Calculated properties

According to r²SCAN+rVV10, a surface Cu atom (bonded to 11 Cu, and to Al of the adsorbate; 1.1 Å below the adsorbate-free surface's top heavy atom) beside the adsorbed product of the step AlMe3 → AlMe2* + Me* on bare Cu(110) surface (coverage 0.93 per nm²) (remark: the product may have lower forms) has a shortest bond length Cu-Cu of 2.47 Å, a longest bond length Cu-Cu of 2.58 Å and a bond length Cu-Al (to the adsorbate) of 2.49 Å.